crystal, space group, system, functional, remark, result
CdTi4N3(0001) slab, #194, -, DFT (LDA), -, surface energy σ 1.75 J m⁻²
Bi3Ge6WO18, #1, -, DFT-r2SCAN, -, shear modulus G 28 GPa; Young's modulus E 67 GPa
Hf5Al2C3, R-3m, interstitial Br, DFT-r2SCAN, with one Al atom pushed out of its site, excess volume of the cell with one added Br atom over the pristine cell 7.8 Å³
Cs2Ag2TiTe4, #21, -, r2SCAN+rVV10, -, volume 35.2 A^3/atom
Ca2CoTaO6, #14, -, r2SCAN+U, -, theoretical density 6.26 g/cm^3; formation energy ΔE_cp relative to the most competing phases 21 meV per atom
Ca3VN3, #63, -, DFT-r2SCAN, -, bulk modulus B_0 94 GPa
Sc2TiN, #71, -, DFT-r2SCAN, -, bulk modulus B_0 107 GPa
LaSeS, P21/c, "(10-2) surface, slab: large", DFT-r2SCAN, -, adsorption energy E_ads of Cl at the r2SCAN level -1.10 eV
M'-type terbium tantalate, -, -, DFT-HSE06, -, theoretical density 9.04 g/cm^3; formation energy ΔE_cp relative to the most competing phases -63 meV per atom
FeCo2, #123, -, RPBE, on (110), C_dl (RPBE) 21.0 μF/cm²; potential of zero charge (RPBE) -0.16 V
Zn4Se3S, #215, Co at an interstitial site (Co_i), the study of a defect in DD-RSH-CAM (with r2SCAN's lattice and size correction), -, DD-RSH-CAM energy separation between the deepest defect level and the nearer of the VBM and CBM 1.53 eV
Fe7Al, #123, -, DFT-r2SCAN, -, shear modulus G 64 GPa; Young's modulus E 171 GPa
Ca6Pd5, #12, -, DFT-r2SCAN, -, volume 25.4 A^3/atom
tantalum hemicarbide, #60, -, DFT-r2SCAN, -, bulk modulus B_0 282 GPa
Ba2Ni2Si, #166, -, r2SCAN+rVV10, -, theoretical density 5.32 g/cm^3; formation energy ΔE_cp relative to the most competing phases 21 meV per atom; energy of cohesion 4.17 eV/atom; DOS at E_F 0.57 per eV per atom
Sr12Co6Si11O39(CO3), #1, -, r2SCAN+U, -, net spin moment 0.00 μB per atom